Computed values

Compound & Space group & Method & Remark & ΔE_mix vs. C2/m CsK4H5 and C2/m CsNa4H5 [meV per atom] \\
\hline
CsKNa3H5 & Cm & r²SCAN & doubtful: the cell and its end members may not have kept one structure & 18.98 \\